First-principles data

PBEsol on rescaled r2SCAN geometries gives a free-standing 0.65 nm thick (11-20) film of MoP [P-6m2, hexagonal] (4 atomic layers, with 5.6 Cl atoms/nm² adsorbed in an ordered layer on the top face) (remark: not checked against measurements; the adsorbed atoms are so close that they probably repel and overlap) a surface binding energy per adsorbed Cl atom with respect to ½ Cl2 (negative if favourable, not ZPE-corrected) of -2.63 eV. rev-vdW-DF2 gives the band of the Hf-N stretch of N bonded to two C and Hf (mixed with the rock of CH3 bonded to C; the higher in wavenumber of 2 such; one mode per cell) at the reacting site before the step O-H* + O-Hf(NEtMe)3* → (O)2Hf(NEtMe)2* + HNEtMe (earlier: Hf(NEtMe)4 binds at O-H and loses NEtMe as HNEtMe) on amorphous SiO2 with 4.1 OH per nm² (1.5 nm² cell) (remark: not checked against measurements; one small patch, and a learned potential made the glass) an infrared intensity per cell for polarization perpendicular to the surface of 12 km/mol. RPBE//rev-vdW-DF2 gives the reaction cyclo[CH(O)CHCHCHCH]* → cyclo[CCHCH(O)CHCH]* + H* on Ir(100) an activation energy (E_a) relative to the adsorbed reactant state of 0.97 eV. RPBE-D3(0) on r2SCAN+rVV10 geometries predicts that one Se atom on free-standing monolayer h-BN with a 21.8° tilt boundary of pentagons and heptagons, with B-B bonds (the relaxed defect's two sides differ, and one is called the upper) (remark: r2SCAN+rVV10 missed the one such barrier measured; bonds of the sheet break open; partly strain, at r2SCAN+rVV10's lattice constant) has a relative energy ΔE at the permeation TS (vs. free atom) of 2.93 eV and an energy at the highest point of the path through the sheet, relative to an adatom on the pristine sheet of 3.34 eV. RPBE//r2SCAN+rVV10 predicts that the reaction Ga(CH3)2* → GaCH3* + CH3* (decomposition of an adsorbed fragment; the group's CH3 moves to a surface Al atom that is three or more bonds from its site, and its Ga atom bonds to a surface N atom that is two bonds from its site) at two bonded surface atoms (Al-H and N-Ga(CH3)2) on otherwise bare AlN(10-10) (1.23 nm² cell) (remark: r2SCAN+rVV10 missed its lab check on barriers) has an activation barrier of 0.28 eV and a ΔE‡_rev of 0.26 eV. optB88-vdW//rev-vdW-DF2 gives the elementary step AlCl3(ads) + CuCl(ads) → AlCl4(ads) + Cu(ads) on η2-CuAl(001) (Al/Cu termination, axes b < c < a) (remark: this method puts whole depositions too far uphill) a reaction energy with each species adsorbed separately of 0.47 eV. rev-vdW-DF2 predicts that the reaction CH3CHCHN(CH3)CH3* → N(CH3)2* + CH3CHCH* on Ni/Si-terminated NiSi(010) (axes b < a < c) (remark: this method missed its lab check) has an activation energy (E_a) relative to the adsorbed reactant state of 0.76 eV and an apparent activation energy relative to the gas-phase reactant of -1.21 eV. PBE0-D3(BJ) on r2SCAN+rVV10 geometries gives one H2 molecule in amorphous Hf2Si2O5N2 network (remark: not checked against measurements; a learned potential made the glass) a solution energy at the most stable site (relative to the free gas, negative if bound, median of 5 cells) of -0.14 eV. r2SCAN+rVV10 gives a single Ni adatom on Au(111) a nearest-neighbour distance to Au at the saddle point for the most facile hop of 2.44 Å, a transition-state height above the clean surface's topmost atom, for the lowest-barrier hop of 1.70 Å, a Bader charge at the transition state of the lowest-barrier hop of 0.41 e and a magnitude of the Hirshfeld atomic spin population N↑ − N↓ of the adatom at the easiest hop's saddle point of 1.12 μ_B. r2SCAN+rVV10//rev-vdW-DF2 gives the reaction H2* + Cl* → HCl* + H* on Al-terminated Al3Ti(110) precovered with 11.4 Cl per nm² (1.4 nm² cell) (remark: the same calculation in rev-vdW-DF2 missed its lab check on clean surfaces' barriers; the surface itself rearranges; the layer rearranges into a lower form than its reference; an adsorbed state may be short-lived; the layer has a lower arrangement that the search missed; the barrier may be far too high, as the path may not begin at the reactant's lowest pose; the layer rearranges into a higher form than its reference, and a lower one may exist; may include a further rebuilding of the surface; a lower path, on which other bonds change too, may exist; a lower path may have been missed) a reverse activation barrier from the separately adsorbed products of 2.31 eV. ωB97M-V/SMD//B3LYP-D4 predicts that Si–O bond cleavage in SiF3-OSiH3 (a cluster model of SiO2) by F⁻ in aqueous solution (1 further explicit water, etchant at 1 mol/L, associative path) (remark: this method missed its lab check; with so few waters the separated reactants lie too high, so the etchant seems too reactive) has an electronic complexation energy (reactant complex minus separated reactants) of -10.4 kJ mol⁻¹, an electronic energy ΔE of the first intermediate (an adduct) with the separated reactants as zero of -101.8 kJ mol⁻¹, an electronic energy of transition state 2 with respect to the isolated reactants, Si-F formation and H transfer of -36.6 kJ mol⁻¹, an E_elec rel. to isolated reactants (2nd intermediate, adduct) of -119.3 kJ mol⁻¹, an E_elec(TS3, H transfer) − ΣE_elec(isolated reactants) of -50.6 kJ mol⁻¹ and an electronic energy of adduct INT3 minus the sum of the electronic energies of the isolated reactants of -93.1 kJ mol⁻¹. binary-encounter-Bethe (BEB) theory on G0W0 levels//ωB97X-D3(BJ) gives gaseous SiOCl2 (name: dichlorooxosilicon) (remark: not checked against measurements) an electron-impact ionization rate constant (Maxwellian EEDF, T_e = 2 eV) of 1.2e-16 m³/s, an electron-impact ionization rate constant (Maxwellian EEDF, T_e = 3 eV) of 1.4e-15 m³/s, an electron-impact ionization rate constant (Maxwellian EEDF, T_e = 5 eV) of 1.1e-14 m³/s and an electron-impact ionization rate constant (Maxwellian EEDF, T_e = 10 eV) of 6.6e-14 m³/s. HSE06 on r2SCAN geometries gives an O atom (bonded to 1 In, 1 Ga and 2 Zn at 1.89 to 2.31 Å) in amorphous indium gallium zinc oxide with an atomic ratio of In:Ga:Zn = 2:1:3 (defect-free, quenched sample 7) (remark: such values missed their lab check; a learned potential made the glass) a ¹⁷O NMR quadrupolar coupling parameter C_Q of -2.06 MHz. PBEsol on HSE06 geometries gives Ni on Hf's site in HfSiO4 [I41/amd] (charge -2, spin 1, about C2v symmetry, nucleus: Si with 4 O at 1.61 to 1.64 Å, 3.71 Å from the atom with the most spin, mean of 2 alike) a net unpaired spin inside the atomic Voronoi polyhedron of 0.002 electrons. RPBE//rev-vdW-DF2 gives Al(C2H5)3I on Al-terminated ZrAl3(110) with the ZrAl₃-type (D0₂₃) structure (remark: the same calculation in rev-vdW-DF2 missed its lab check) an E_form using solid Al and CH4, HI and H2 gases as references of 3.50 eV. ωB97X-D3(BJ) predicts that the product complex of the gas-phase ligand exchange Rh(hfac)(CO)2 + AlCl3 → RhCl(CO)2 + Al(hfac)Cl2 (singlet; hfac: hexafluoroacetylacetonate) has a Rh-O internuclear distance for the bond broken in going from reactants to products of 4.66 Å, a Rh-O MBO (bond broken on reaction) of 0.00, an Al-Cl internuclear distance for the bond broken in going from reactants to products of 2.31 Å, an Al-Cl MBO (bond broken on reaction) of 0.64, a Rh–Cl separation for the bond created by the reaction of 2.36 Å and a MBO(Rh–Cl) for the bond formed during the reaction of 0.54. HISS gives aluminum incorporated on the silicon sublattice next to carbon incorporated on the silicon sublattice in beta-Si3N4 [P6_3/m, hexagonal] (net spin 1 μB at charge 0 and 0 μB at charge -1, in a metastable form at charge 0) (remark: from an extrapolated curve; such barriers missed their lab check, and real ones can be far lower) a hole capture barrier E_b (classical, CCD, initial charge state q = -1) of 0.05 eV. r2SCAN+rVV10 with HSE06 band edges gives Ta on Mg's site in MgZnSe2 [P-4m2] (an ordered alloy) (remark: spin-orbit coupling matters here, and is left out; less sure for a partly filled d or f shell; an unsure finite-size correction; the host's gap may be too narrow) a (3+/2+) defect level above the top of the valence band of 0.64 eV and a (3+/2+) defect level below the bottom of the conduction band of 2.30 eV. r2SCAN ΔSCF gives In on Zn's site next to a vacancy of Se in zinc-blende ZnSe [F-43m] (charge +1, atom: In with 3 Se at 2.83 to 2.84 Å and 3 Zn at 3.55 to 3.62 Å, part of the defect) (remark: such values missed their lab check, which had only other elements) an In 3d core-level binding energy shift relative to substitutional In on the Zn site in charge state +1 of -0.74 eV, an In 3d initial-state CLS vs. In_Zn (q = +1) of -0.80 eV and a core-hole screening contribution to the In 3d binding-energy shift with respect to substitutional In_Zn with charge +1 of 0.06 eV. binary-encounter-Bethe (BEB) theory on Hartree-Fock orbitals with an ωB97M-V threshold predicts that gaseous VH(OEt)3 (name: triethoxohydridovanadium) (remark: not checked against measurements) has a total electron ionization (EI) cross-section maximum of 23.4 Å² and a peak position of the electron-impact ionization cross section of 84 eV. r2SCAN+rVV10 gives the band of the antisymmetric Zn-F stretch of F bonded to three Zn (mixed with the skeletal bend at Zn bonded to four F and O; skeletal bend at Zn bonded to two F and two O; 10 modes per cell) on fluorinated wurtzite ZnO(10-10), with 11.9 F per nm² (1.3 nm² cell) (remark: less sure, as it couples to atoms that were held) a contrib. of named motion to band of 45 %. PBE0-D3(BJ)/SMD//B3LYP-D4 gives peroxyacetic acid oxidation of the Si-Si bond in Si(OH)3-Si(SiH3)2GeH3, a cluster model of SiGe, in water (3 further explicit waters, etchant at 1 mol/L, multistep oxidation) (remark: this method missed its lab check; in ωB97M-V/SMD it lies below a neighboring minimum, so is no barrier from that side) a free energy of the hydrogen-transfer transition state TS2 with respect to the isolated reactants at 25 °C of 45.7 kJ mol⁻¹. LC-ωPBE-D3(BJ)/SMD//B3LYP-D4 gives Si–Si bond scission by OH⁻ in water for the silicon model cluster SiF3–Si(OH)3 (3 further explicit waters, etchant at 1 mol/L, associative path) (remark: this method missed its lab check) a ΔG‡ at 25 °C (maximum rise in G from the reactants or any prior minimum) of 110.7 kJ mol⁻¹ and a log10 of the reaction rate per bond in 1/s from the Eyring equation at 25 °C with 1 M etchant of -6.6. G0W0@ωB97X-D3(BJ)//ωB97X-D3(BJ) predicts that gaseous IrBr3 (name: iridium tribromide) (remark: not checked against measurements) has a binding energy of occupied level 7 counted down from the HOMO, degenerate levels counted once of 10.9 eV, a binding energy of occupied level 8 counted down from the HOMO, degenerate levels counted once of 11.3 eV, a binding energy of occupied level 9 counted down from the HOMO, degenerate levels counted once of 11.8 eV, a binding energy of occupied level 10 counted down from the HOMO, degenerate levels counted once of 11.9 eV, a binding energy of occupied level 11 counted down from the HOMO, degenerate levels counted once of 11.9 eV and a binding energy of occupied level 12 counted down from the HOMO, degenerate levels counted once of 12.1 eV.